Computed values

| Crystal | Symmetry | System | Method | Result | experiment |
|---|---|---|---|---|---|
| tungsten titanium molybdenum sulfide WTiMoS6 | - | ultrathin sheet | PBE | length of lattice vector a 3.226 angstrom; b-axis lattice constant 16.87 angstrom; avg. NN distance r_NN 2.407 angstrom; thickness t measured between outermost atomic centres 3.196 angstrom; shortest S–X distance (X in the first shell) 2.386 angstrom; longest S bond length in the first coordination shell 2.505 angstrom | - |
| zinc-blende GaAs | F-43m | - | HSE06 | calculated minimum direct band gap 1.622 eV | band gap 1.43 eV (zincblende) |